compound  space group  system  functional  magnetic-ion share of the DOS at whichever edge of that gap has the smaller share [%]
NiAl3O4(OH)4  P-1  -  PBEsol+DMFT at 600 K  46
LiNiMnO4  Imma  double counting: following, bands: pbesol, kelvin: 600  PBEsol+DMFT at 600 K  0.00
CrVO3  R-3  double counting: following, bands: r2scan, kelvin: 600  r2SCAN+DMFT at 600 K  70
Na2CaMoO4  Pmn21  double counting: following, bands: pbesol, kelvin: 600  PBEsol+DMFT at 600 K  64